Relaxed structures from a DFT study of interstitial H at the Al core of the 30° Shockley partial in AlSb (F-43m)

They can include metastable forms and reference structures, such as a clean host or a free molecule. Learned potentials proposed many of the starting structures, and made any amorphous part.

The defect in the dipole's cell (Al288HSb288, charge -1), relaxed in r2SCAN:
577
Lattice="23.3494 -21.4254 1.0394 22.1577 21.4254 -0.9375 0 0 17.4789" pbc="T T T"
Sb 13.613 10.239 -0.373
Al 28.825 7.546 -0.251
Al 16.154 11.129 -0.25
Al 31.29 11.134 -0.336
Sb 18.728 6.684 -0.205
Sb 26.308 6.664 -0.184
Al 21.259 7.562 -0.174
Sb 21.227 10.236 -0.186
Sb 28.787 10.22 -0.248
Al 23.752 11.12 -0.185
Sb 16.182 13.809 -0.212
Al 26.269 14.685 -0.179
Al 18.801 4.012 -0.137
Sb 23.751 13.796 -0.142
Al 18.72 14.694 -0.146
Sb 18.796 17.372 -0.063
Sb 26.301 17.361 -0.099
Al 24.002 0.429 0.032
Al 16.573 0.459 0.049
Al 21.33 18.281 -0.037
Sb 14.117 -0.488 0.136
Al 29.279 -3.124 0.238
Al 14.14 -3.17 0.298
Sb 31.911 -7.561 0.423
Sb 34.468 -3.918 0.398
Al 11.681 -6.871 0.496
Sb 11.71 -4.24 0.506
Sb 9.132 -7.635 0.638
Al 34.448 -6.621 0.57
Al 6.643 -3.152 0.77
Al 37.026 -3.073 0.906
Sb 6.696 -0.458 0.931
Al 4.247 0.486 1.043
Sb 44.896 -0.463 1.164
Al 42.392 0.444 1.228
Sb 4.607 3.143 1.319
Sb 37.193 -0.41 1.362
Al 7.175 4.015 1.394
Sb 7.236 6.694 1.497
Al 37.574 4.074 1.609
Sb 37.615 6.738 1.65
Al 9.788 7.555 1.706
Sb 12.44 3.074 1.828
Sb 35.068 3.255 1.796
Al 32.583 7.613 1.795
Sb 32.563 10.276 1.825
Al 12.345 11.179 1.784
Sb 14.908 6.685 1.886
Sb 30.089 6.678 1.928
Sb 17.426 10.246 1.95
Al 27.53 11.107 1.948
Sb 10.437 -0.67 1.996
Al 14.968 4.009 1.96
Al 30.157 4.002 1.985
Sb 22.526 6.668 2.018
Al 17.446 7.57 1.968
Al 25.048 7.552 2.004
Sb 25.011 10.226 1.995
Al 19.959 11.128 1.998
Sb 19.968 13.804 2.046
Sb 27.52 13.78 1.985
Sb 32.738 -0.455 2.107
Sb 20.076 3.113 2.07
Sb 27.651 3.103 2.061
Al 22.601 3.995 2.079
Al 22.498 14.694 2.054
Sb 22.567 17.371 2.137
Al 25.086 18.28 2.114
Sb 25.3 -0.461 2.213
Al 20.239 0.445 2.243
Al 27.813 0.429 2.171
Sb 17.731 -0.45 2.293
Al 12.82 0.449 2.253
Sb 20.397 -18.3 2.391
Al 22.915 -17.392 2.355
Sb 22.987 -14.716 2.439
Al 22.985 -6.689 2.445
Sb 22.929 -4.016 2.371
Al 17.876 -3.123 2.402
Al 25.454 -3.132 2.373
Al 17.966 -13.808 2.502
Al 25.515 -13.823 2.451
Sb 17.972 -11.137 2.53
Sb 25.544 -11.146 2.482
Al 28.078 -10.258 2.532
Al 20.488 -10.25 2.482
Sb 20.464 -7.576 2.463
Sb 28.072 -7.581 2.501
Al 15.415 -6.707 2.548
Sb 15.374 -4.032 2.498
Sb 30.568 -4.012 2.469
Al 33.101 -3.082 2.511
Al 30.611 -6.689 2.586
Al 10.399 -3.285 2.618
Al 35.053 0.716 2.61
Sb 33.164 -11.175 2.698
Al 12.93 -10.291 2.671
Sb 12.916 -7.628 2.708
Sb 35.703 -7.551 2.803
Al 7.871 -6.76 2.838
Sb 7.885 -4.095 2.903
Al 38.257 -6.706 3.002
Al 8.162 0.459 3.001
Sb 38.325 -4.024 3.07
Al 40.885 -3.147 3.168
Sb 3.079 -0.462 3.235
Al 0.585 0.457 3.298
Sb 41.147 -0.475 3.396
Al 38.646 0.394 3.503
Sb 8.5 3.084 3.562
Sb 38.798 3.098 3.744
Al 11.077 3.916 3.945
Sb 11.073 6.619 3.921
Al 36.361 7.608 3.855
Al 33.866 4.175 3.993
Sb 33.824 6.816 3.988
Al 13.603 7.573 4.044
Sb 13.596 10.269 4.006
Al 31.305 11.134 4.032
Al 28.833 7.559 4.124
Sb 28.794 10.233 4.123
Al 16.139 11.145 4.12
Sb 16.256 3.112 4.183
Sb 31.418 3.118 4.158
Al 18.792 4.001 4.237
Al 26.39 3.992 4.243
Sb 18.723 6.675 4.166
Sb 26.318 6.667 4.185
Al 21.255 7.558 4.197
Sb 21.229 10.234 4.183
Al 23.754 11.122 4.185
Sb 16.14 13.826 4.178
Sb 23.765 13.8 4.223
Al 18.688 14.694 4.233
Al 26.286 14.693 4.187
Al 31.511 0.427 4.308
Sb 23.876 3.105 4.273
Sb 18.786 17.371 4.308
Sb 26.343 17.374 4.268
Al 21.315 18.278 4.333
Sb 21.537 -0.455 4.416
Sb 29.015 -0.46 4.402
Al 16.408 0.449 4.446
Al 24.044 0.434 4.394
Sb 24.162 -18.29 4.535
Al 21.66 -3.126 4.548
Al 19.139 -17.403 4.592
Al 26.698 -17.384 4.551
Sb 26.777 -14.708 4.64
Al 21.725 -13.824 4.632
Sb 24.249 -7.581 4.639
Sb 19.148 -4.019 4.583
Sb 26.731 -4.022 4.582
Al 29.262 -3.123 4.622
Sb 13.877 -0.47 4.563
Sb 19.208 -14.722 4.67
Al 29.317 -13.819 4.711
Sb 21.745 -11.146 4.664
Sb 29.358 -11.138 4.731
Al 16.714 -10.256 4.727
Al 24.27 -10.256 4.662
Sb 16.692 -7.586 4.717
Al 19.204 -6.692 4.65
Al 26.779 -6.697 4.667
Sb 34.489 -3.917 4.745
Al 14.097 -3.14 4.673
Sb 14.209 -11.161 4.823
Sb 31.923 -7.55 4.795
Al 31.9 -10.242 4.86
Al 11.622 -6.698 4.875
Sb 11.589 -4 4.891
Sb 9.126 -7.622 5.008
Al 34.473 -6.627 4.996
Al 6.709 -3.157 5.135
Sb 6.975 -0.474 5.241
Al 35.107 0.72 5.224
Al 37.065 -3.102 5.261
Al 4.445 0.455 5.374
Sb 44.819 -0.464 5.558
Al 42.319 0.447 5.636
Sb 37.42 -0.473 5.715
Sb 4.637 3.127 5.677
Al 7.193 4.007 5.743
Al 37.6 4.082 5.948
Sb 7.248 6.688 5.853
Sb 37.623 6.744 6.019
Sb 35.112 3.239 6.124
Al 9.795 7.561 6.066
Sb 12.399 3.049 6.22
Sb 14.897 6.666 6.249
Al 32.576 7.622 6.202
Sb 32.561 10.282 6.21
Al 12.333 11.266 6.154
Al 14.945 3.984 6.334
Al 30.153 3.995 6.342
Sb 30.086 6.674 6.304
Al 17.436 7.563 6.334
Sb 17.421 10.241 6.31
Al 27.528 11.105 6.32
Sb 20.083 3.113 6.437
Sb 27.644 3.104 6.434
Al 22.606 3.995 6.449
Sb 22.528 6.668 6.386
Al 25.05 7.55 6.371
Sb 25.01 10.224 6.364
Al 19.956 11.123 6.364
Sb 19.977 13.8 6.4
Sb 27.513 13.776 6.361
Al 22.504 14.695 6.414
Sb 32.933 -0.337 6.456
Sb 22.57 17.372 6.498
Al 25.091 18.284 6.469
Sb 17.76 -0.457 6.594
Sb 25.275 -0.465 6.609
Al 20.261 0.444 6.576
Al 27.78 0.431 6.584
Al 22.903 -17.391 6.729
Sb 22.922 -4.018 6.748
Al 25.445 -3.135 6.749
Sb 20.381 -18.298 6.765
Sb 22.981 -14.714 6.81
Al 25.508 -13.814 6.823
Sb 20.461 -7.576 6.84
Al 22.982 -6.691 6.82
Sb 15.378 -4.039 6.839
Sb 30.598 -3.981 6.831
Al 17.879 -3.129 6.757
Al 33.116 -2.974 6.798
Al 12.664 0.431 6.806
Al 17.972 -13.804 6.869
Sb 17.973 -11.133 6.905
Sb 25.543 -11.138 6.851
Al 20.489 -10.249 6.855
Al 28.078 -10.248 6.904
Sb 28.067 -7.568 6.865
Al 15.421 -6.713 6.903
Al 30.603 -6.669 6.939
Al 12.93 -10.296 7.007
Sb 12.92 -7.634 7.003
Sb 33.177 -11.172 7.061
Al 7.865 -6.77 7.218
Al 10.372 -3.28 7.193
Sb 35.581 -7.473 7.335
Sb 7.863 -4.109 7.311
Al 38.167 -6.711 7.391
Sb 38.343 -4.026 7.45
Al 40.885 -3.139 7.539
Sb 3.124 -0.455 7.527
Al 0.624 0.456 7.613
Al 8.001 0.487 7.557
Sb 10.368 -0.663 7.809
Sb 41.055 -0.46 7.816
Al 38.548 0.476 7.96
Sb 8.461 3.115 7.953
Sb 38.783 3.15 8.126
Al 36.356 7.61 8.224
Al 11.054 3.933 8.326
Al 33.861 4.049 8.346
Sb 11.064 6.63 8.291
Sb 33.848 6.723 8.348
Sb 13.605 10.256 8.339
Al 13.603 7.567 8.403
Al 31.29 11.134 8.406
Sb 16.276 3.114 8.547
Sb 31.392 3.113 8.53
Sb 18.729 6.684 8.532
Al 28.824 7.547 8.498
Sb 28.787 10.221 8.495
Al 16.145 11.139 8.485
Sb 16.174 13.819 8.507
Sb 23.872 3.101 8.646
Al 18.801 4.012 8.602
Al 26.389 3.989 8.619
Sb 26.309 6.663 8.559
Al 21.259 7.562 8.565
Sb 21.227 10.236 8.552
Al 23.752 11.12 8.554
Sb 23.752 13.796 8.593
Al 18.712 14.697 8.585
Al 26.269 14.685 8.558
Sb 26.299 17.362 8.641
Sb 29.118 -0.442 8.741
Al 31.658 0.444 8.699
Sb 18.796 17.374 8.674
Al 21.33 18.28 8.701
Sb 21.489 -0.455 8.797
Al 24.003 0.428 8.776
Al 16.573 0.457 8.787
Sb 24.171 -18.292 8.894
Al 26.707 -17.389 8.905
Sb 26.741 -4.018 8.946
Sb 34.586 -3.741 8.949
Al 21.647 -3.126 8.921
Sb 14.118 -0.489 8.875
Al 19.14 -17.394 8.97
Sb 19.207 -14.716 9.043
Sb 26.779 -14.714 8.999
Al 21.724 -13.822 9.005
Sb 21.747 -11.146 9.034
Al 24.271 -10.255 9.034
Sb 24.255 -7.579 9.01
Al 19.19 -6.69 9.023
Al 26.785 -6.695 9.041
Sb 19.131 -4.016 8.956
Al 14.14 -3.171 9.038
Al 29.27 -3.11 8.974
Al 29.322 -13.833 9.071
Sb 29.356 -11.15 9.097
Al 16.702 -10.258 9.098
Sb 16.675 -7.584 9.091
Sb 14.186 -11.143 9.194
Al 31.897 -10.247 9.211
Sb 31.854 -7.563 9.153
Al 11.681 -6.871 9.237
Sb 11.71 -4.24 9.246
Sb 9.132 -7.635 9.379
Al 6.642 -3.152 9.51
Al 34.22 -6.329 9.638
Al 37.098 -3.009 9.61
Sb 6.696 -0.458 9.67
Al 4.247 0.486 9.782
Sb 44.897 -0.463 9.903
Al 42.394 0.444 9.968
Sb 37.197 -0.37 10.113
Sb 4.607 3.143 10.057
Al 7.175 4.016 10.133
Sb 7.237 6.694 10.234
Al 37.559 4.055 10.348
Sb 37.608 6.723 10.39
Al 9.789 7.561 10.441
Sb 35.058 3.211 10.535
Al 32.582 7.612 10.538
Al 12.352 11.176 10.508
Sb 12.439 3.074 10.566
Sb 14.909 6.684 10.612
Sb 32.563 10.274 10.567
Sb 10.436 -0.671 10.736
Al 14.968 4.008 10.694
Al 30.167 3.991 10.735
Sb 30.091 6.671 10.673
Al 17.445 7.571 10.703
Al 25.047 7.552 10.744
Sb 17.426 10.248 10.68
Sb 25.01 10.226 10.734
Al 19.959 11.13 10.735
Al 27.528 11.109 10.688
Sb 27.518 13.782 10.725
Sb 32.744 -0.715 10.84
Sb 20.076 3.113 10.809
Sb 27.656 3.098 10.804
Al 22.6 3.995 10.819
Sb 22.525 6.669 10.757
Sb 19.973 13.807 10.773
Al 22.501 14.696 10.789
Al 27.82 0.421 10.913
Sb 22.561 17.373 10.88
Al 25.083 18.28 10.854
H 33.377 -5.518 11.049
Sb 17.73 -0.451 11.032
Sb 25.303 -0.463 10.955
Al 12.82 0.449 10.992
Al 20.239 0.445 10.982
Sb 20.394 -18.301 11.13
Al 22.912 -17.396 11.094
Sb 22.929 -4.018 11.112
Al 17.876 -3.124 11.142
Al 25.455 -3.134 11.115
Sb 22.982 -14.721 11.178
Al 17.959 -13.815 11.242
Al 25.508 -13.833 11.19
Sb 25.53 -11.16 11.221
Al 20.485 -10.253 11.222
Sb 20.462 -7.579 11.204
Sb 28.028 -7.611 11.249
Al 22.983 -6.692 11.188
Sb 15.375 -4.033 11.238
Sb 30.523 -4.049 11.19
Al 33.19 -3.7 11.182
Sb 17.968 -11.142 11.27
Al 28.062 -10.278 11.271
Al 15.415 -6.709 11.288
Al 30.553 -6.716 11.313
Al 34.957 0.647 11.319
Sb 33.166 -11.17 11.429
Al 12.93 -10.293 11.411
Sb 12.917 -7.629 11.447
Al 10.398 -3.285 11.357
Sb 35.747 -7.566 11.536
Al 7.87 -6.759 11.578
Sb 7.885 -4.094 11.643
Al 38.277 -6.704 11.736
Al 8.161 0.458 11.74
Sb 38.329 -4.02 11.795
Al 40.885 -3.145 11.905
Sb 3.079 -0.462 11.975
Al 0.585 0.456 12.038
Sb 41.149 -0.474 12.136
Al 38.652 0.41 12.244
Sb 8.499 3.083 12.301
Sb 38.801 3.108 12.487
Al 36.359 7.6 12.594
Al 11.076 3.915 12.683
Al 33.862 4.157 12.723
Sb 11.073 6.618 12.657
Sb 33.824 6.802 12.725
Sb 13.611 10.244 12.724
Al 13.61 7.554 12.777
Al 31.305 11.134 12.772
Sb 16.254 3.113 12.92
Sb 31.43 3.066 12.893
Sb 18.722 6.675 12.903
Sb 26.317 6.666 12.925
Al 21.253 7.559 12.935
Al 28.832 7.56 12.862
Sb 21.228 10.235 12.92
Sb 28.793 10.234 12.863
Al 16.149 11.138 12.857
Al 23.753 11.123 12.924
Sb 16.181 13.822 12.898
Al 26.284 14.694 12.926
Al 31.563 0.351 12.974
Sb 23.875 3.104 13.012
Al 18.791 4.001 12.975
Al 26.39 3.99 12.98
Sb 23.763 13.801 12.961
Al 18.717 14.698 12.968
Sb 26.341 17.375 13.008
Sb 29.036 -0.464 13.14
Al 24.043 0.433 13.131
Sb 18.774 17.375 13.055
Al 21.307 18.279 13.077
Sb 21.536 -0.456 13.155
Al 16.407 0.45 13.184
Sb 24.161 -18.291 13.274
Al 19.141 -17.399 13.333
Al 26.697 -17.386 13.29
Sb 19.148 -4.02 13.323
Sb 26.737 -4.028 13.321
Al 21.661 -3.128 13.288
Sb 13.877 -0.47 13.302
Sb 19.208 -14.72 13.41
Sb 26.776 -14.711 13.379
Al 21.724 -13.824 13.372
Al 29.317 -13.824 13.449
Sb 21.742 -11.147 13.405
Al 24.267 -10.259 13.403
Sb 24.242 -7.583 13.387
Al 19.203 -6.693 13.391
Al 26.771 -6.703 13.415
Al 14.097 -3.14 13.412
Al 29.27 -3.125 13.352
Sb 29.357 -11.144 13.468
Al 16.713 -10.26 13.466
Sb 16.692 -7.589 13.457
Sb 31.924 -7.556 13.517
Sb 14.208 -11.167 13.562
Al 31.899 -10.243 13.59
Al 11.621 -6.699 13.614
Sb 11.589 -4.001 13.63
Sb 34.539 -3.968 13.557
Sb 9.125 -7.622 13.748
Al 34.488 -6.655 13.692
Al 6.708 -3.157 13.874
Al 35.092 0.702 13.936
Al 37.088 -3.109 13.998
Sb 6.974 -0.474 13.98
Al 4.444 0.454 14.114
Sb 44.82 -0.463 14.3
Sb 37.415 -0.473 14.443
Al 42.319 0.446 14.375
Sb 4.636 3.126 14.417
Al 7.193 4.004 14.483
Sb 7.246 6.684 14.593
Al 37.595 4.077 14.69
Sb 37.621 6.739 14.76
Al 9.793 7.55 14.807
Sb 35.11 3.219 14.855
Al 32.576 7.617 14.936
Sb 32.561 10.278 14.948
Al 12.35 11.153 14.896
Sb 12.398 3.049 14.959
Sb 14.897 6.662 14.991
Sb 30.087 6.666 15.036
Al 14.945 3.981 15.075
Al 30.157 3.983 15.056
Sb 22.526 6.669 15.125
Al 17.437 7.558 15.074
Al 25.048 7.551 15.109
Sb 17.424 10.237 15.05
Sb 25.009 10.224 15.103
Al 19.959 11.122 15.104
Al 27.527 11.106 15.058
Sb 19.983 13.799 15.145
Sb 27.511 13.777 15.101
Sb 32.946 -0.406 15.185
Sb 20.081 3.114 15.176
Sb 27.646 3.1 15.171
Al 22.604 3.996 15.186
Al 22.508 14.694 15.156
Sb 22.569 17.372 15.238
Al 25.09 18.285 15.209
Sb 17.758 -0.456 15.333
Sb 25.274 -0.467 15.345
Al 20.26 0.445 15.314
Al 27.78 0.425 15.306
Sb 20.38 -18.299 15.505
Al 22.902 -17.391 15.469
Sb 22.981 -14.715 15.55
Sb 22.925 -4.019 15.489
Al 17.878 -3.128 15.496
Al 25.45 -3.137 15.485
Al 12.664 0.43 15.545
Al 17.97 -13.807 15.61
Al 25.509 -13.816 15.562
Sb 17.971 -11.135 15.645
Sb 25.543 -11.14 15.59
Al 20.487 -10.25 15.596
Al 28.08 -10.252 15.64
Sb 20.459 -7.577 15.583
Sb 28.081 -7.574 15.607
Al 15.42 -6.714 15.642
Al 22.978 -6.692 15.565
Sb 15.377 -4.04 15.578
Sb 30.597 -3.999 15.568
Al 33.133 -3.049 15.604
Al 12.93 -10.298 15.745
Sb 12.919 -7.635 15.741
Al 30.626 -6.682 15.676
Sb 33.166 -11.183 15.8
Sb 35.722 -7.588 15.919
Al 10.372 -3.28 15.932
Al 7.863 -6.77 15.957
Sb 7.863 -4.108 16.049
Al 38.261 -6.706 16.122
Sb 38.318 -4.022 16.211
Al 40.871 -3.138 16.293
Sb 3.124 -0.455 16.268
Al 8.001 0.486 16.296
Al 0.624 0.457 16.354
Sb 10.368 -0.663 16.549
Sb 41.051 -0.459 16.556
Al 38.539 0.468 16.691
Sb 8.461 3.114 16.693
Sb 38.78 3.144 16.868
Sb 11.063 6.626 17.034
Al 36.356 7.612 16.962
Al 11.054 3.929 17.067
Al 33.866 4.046 17.069
Sb 33.848 6.721 17.084
Al 13.606 7.551 17.154
Al 31.611 0.458 17.334
Sb 16.275 3.115 17.29
Sb 31.39 3.123 17.259
Sb 23.871 3.102 17.383
Al 26.387 3.99 17.351
Sb 21.488 -0.454 17.535
Sb 29.099 -0.456 17.476
Sb 24.172 -18.291 17.634
Al 26.708 -17.388 17.646
Al 19.139 -17.397 17.71
Sb 26.782 -14.712 17.739
Al 21.725 -13.823 17.744
Sb 19.131 -4.015 17.695
Sb 26.745 -4.018 17.687
Al 21.646 -3.125 17.659
Sb 19.207 -14.718 17.782
Al 29.324 -13.832 17.812
Sb 21.75 -11.145 17.774
Sb 29.359 -11.148 17.836
Al 16.701 -10.257 17.837
Al 24.274 -10.254 17.773
Sb 16.673 -7.583 17.83
Sb 24.263 -7.578 17.75
Al 19.187 -6.689 17.763
Al 26.796 -6.693 17.777
Sb 14.185 -11.142 17.933
Al 31.901 -10.255 17.962
